Task: estimate the r2SCAN+rVV10 result for body-centered cubic SF6.
Answer: volumetric mass density 2.61 g/cm3, energy above the convex hull of competing phases 12 meV/atom and E_coh 3.15 eV atom⁻¹
Experimentally, SF6 (phase not stated) has a density of 2.51 g/cm³ (solid).

Q: What does r²SCAN give for MgLiAs (space group P4/nmm)?
A: The volumetric mass density is 2.89 g/cm3, the energy above the convex hull of competing phases is 131 meV/atom and the E_coh is 2.82 eV atom⁻¹.

Task: estimate the r²SCAN result for Sc2SCl2 (space group C2/m).
Answer: volumetric mass density 2.98 g/cm3, energy above the convex hull of competing phases -12 meV/atom and total DOS at the Fermi energy 0.42 per eV per atom

Task: estimate the HSE result for Hf7SiO16 (space group P1).
Answer: volumetric mass density 9.44 g/cm3 and energy above the convex hull of competing phases 98 meV/atom

Task: estimate the r²SCAN result for Au2Ni4Si7 (space group P-4m2).
Answer: volumetric mass density 7.40 g/cm3, energy above the convex hull of competing phases 129 meV/atom, E_coh 4.68 eV atom⁻¹ and total DOS at the Fermi energy 0.24 per eV per atom

Q: What does r²SCAN give for Sm3Mg2Al (space group P-3m1)?
A: The volumetric mass density is 5.39 g/cm3 and the total DOS at the Fermi energy is 0.97 per eV per atom.

Q: What does r²SCAN give for Nb2Ta3B6 (space group Amm2)?
A: The volumetric mass density is 11.19 g/cm3, the energy above the convex hull of competing phases is 1 meV/atom, the E_coh is 7.57 eV atom⁻¹ and the total DOS at the Fermi energy is 0.24 per eV per atom.

Task: estimate the r²SCAN result for Ti2ZrN3 (space group Immm).
Answer: volumetric mass density 6.06 g/cm3, energy above the convex hull of competing phases 58 meV/atom and total DOS at the Fermi energy 0.40 per eV per atom